DFT results

At the r²SCAN level, Sc solute at the (10-12)[1-210] symmetrical tilt grain boundary in hcp Ru (most stable site, one solute atom per 0.69 nm²) shows a r_min(Sc–Ru) measured from the solute of 2.63 angstrom, a Bader partial charge of the Sc impurity atom of 1.54 e and an atomic volume of the Sc solute (Voronoi) of 15.7 Å3.